First-principles data

Mo in an interstitial position (Mo$_\text{i}$) in baddeleyite-type hafnium oxide (M$_{tot}$ = 1 μ_B at q = +3, M$_{tot}$ = 2 μ_B at q = +2, metastable state at q = +3) was studied in HSE06 (remark: such energies were too low in their lab check), where its vertical emission energy for radiative electron capture at charge state +3 equals 2.17 eV and its vertical defect-to-conduction-band transition energy, initial charge +2 equals 4.09 eV.